[rev-vdW-DF2] In_Si in RhSi(011) (MnP type, Si termination, depth 4.2 Å), axes b < a < c: height of In above the clean surface's top atoms = -4.20 Å, displacement of In from the lattice site = 0.11 Å, distance from In to the nearest Rh = 2.57 Å, distance from In to the nearest Si = 2.78 Å, Bader charge of In = 0.60 e, largest displacement of a host atom = 0.30 Å